BaCaRu2O6 (P4/mmm) by PBEsol -> volume 12.1 Å³ per atom
Sn3Pb3Si2 (P3m1), uniaxial strain ∥ [1-100]: +2% by MACE-MPA-0 (machine-learned potential) -> volume 33.8 Å³ per atom
Hg3Cd3STe5 (Pmmm), at a pressure of 6 GPa by PBE -> volume 25.1 Å³ per atom
MnPd3B2C2 (P-6m2) by SevenNet-l3i5 (machine-learned potential) -> volume 10.8 Å³ per atom